First-principles data

trigonal HgPbSe2 (P3m1) / PBE / average electron effective mass: 0.17 m₀
monoclinic GaAlPSb (Cm) / r2SCAN / average electron effective mass: 0.19 m₀